Calculated properties

Crystal; Symmetry; System; Theory; Average nearest-neighbor distance [Å]; z_max − z_min of the slab's atomic positions [Å]; Minimum atomic pair distance r_min [Å]
ordered Zr₀.₅Ti₀.₅Si₂ (010); Amm2; 3.6 Å thick film; PBEsol; 2.437; 2.743; 2.359